First-principles data

formula	space group	method	remark	density [g/cm^3]	average nearest-neighbor distance [angstrom]	unit-cell parameter a [angstrom]	cell length b [angstrom]	c [angstrom]	average nearest-neighbor distance around Pt (CN = 12) [angstrom]
Cr2Co2NiPt3	Fmmm	PBEsol	doubtful	14.21	2.608	7.324	7.432	7.438	2.616